First-principles data

compound  symmetry  case  functional  Ge–Ge distance for the most elongated Ge–Ge neighbor pair under 17.5% shear strain [Å]  Ge–Ge distance for the most elongated Ge–Ge neighbor pair under 21% shear strain [Å]  Ge–Ge distance for the most elongated Ge–Ge neighbor pair under 24.5% shear strain [Å]  Ge–Ge distance for the most elongated Ge–Ge neighbor pair under 25.8% shear strain [Å]  Ge–Ge distance for the most elongated Ge–Ge neighbor pair under 28% shear strain [Å]  Ge–Ge distance for the most elongated Ge–Ge neighbor pair under 31.5% shear strain [Å]
Ge  Fd-3m, No. 227  ordered substitutional alloy with Mg occupying 1/16 of the Ge sites, cell formula Ge₁₅Mg, SG F-43m, charge 0, shear plane (111), shear direction [11-2], other σ_ij = 0  r²SCAN  2.512  2.527  2.539  2.545  2.550  2.560